r2SCAN with HSE06's shift predicts that amorphous As39Sb17Ga13S31 (remark: a learned potential made the glass; this method failed a lab check: Tauc gap, between like materials) has a calculated Tauc band gap of 0.779 eV.

r2SCAN with HSE06's shift gives amorphous 23.5Ta2O5-76.5TeO2 (mol%) (remark: a learned potential made the glass) a calculated Tauc band gap of 3.81 eV and a n (λ = 633 nm) of 2.165.

r2SCAN+rVV10 predicts that amorphous Si42C58 (ρ = 2.608 g/cm³) (remark: a learned potential made the glass) has a Young's modulus (Y) of 247 GPa, a mean nearest-neighbour bond distance of 1.868 Å, an energy of formation from the elements of 0.348 eV atom⁻¹ and a hydrostatic pressure of -8.1 GPa.

r2SCAN+rVV10 predicts that amorphous 46.4ZrO2-19La2O3-34.5TiO2 (mol%) (remark: a learned potential made the glass) has a density of 5.367 g cm⁻³, a Young's modulus (Y) of 104 GPa, a ⟨CN_cation⟩ of 6.43, a mean nearest-neighbour bond distance of 2.225 Å and an energy of formation from the elements of -3.63 eV atom⁻¹.

r2SCAN+rVV10 gives amorphous 88.9SiO2-7.8P2O5-3.3Al2O3 (mol%) (remark: a learned potential made the glass) a density of 2.281 g cm⁻³, a Young's modulus (Y) of 64.2 GPa, a ⟨CN_cation⟩ of 4.01, a mean nearest-neighbour bond distance of 1.617 Å and an energy of formation from the elements of -2.86 eV atom⁻¹.

r2SCAN+rVV10 predicts that amorphous 76Al2O3·24La2O3 (remark: a learned potential made the glass) has a density of 4.124 g cm⁻³, a Young's modulus (Y) of 115 GPa, a ⟨CN_cation⟩ of 5.08, a mean nearest-neighbour bond distance of 2.043 Å and an energy of formation from the elements of -3.37 eV atom⁻¹.

r²SCAN predicts that amorphous Co76Hf13Zr11 (remark: a learned potential made the glass) has a density of 9.691 g cm⁻³, a mean nearest-neighbour bond distance of 2.660 Å and an energy of formation from the elements of -0.0590 eV atom⁻¹.

r²SCAN gives amorphous Si69La12Al10P9 oxide (remark: a learned potential made the glass) a static relative permittivity εr of 5.74.